DFT results

Calculations on the Ti vacancy next to O at an interstitial site (V<sub>Ti</sub>–O<sub>i</sub>) in Al<sub>3</sub>Ti in I4/mmm (Strukturbericht D0_22) with DFT-PBEsol (remark: not checked against measurements) yield a relative formation energy of O (most stable site = 0) under extreme Al-rich conditions, at which a native defect forms at no energy cost of 0.00 eV, a relative formation energy of O (most stable site = 0) under extreme Ti-rich conditions, at which a native defect forms at no energy cost of 1.52 eV and a defect formation energy relative to the lowest-energy O site, with chemical potentials halfway between their extremes of 0.59 eV.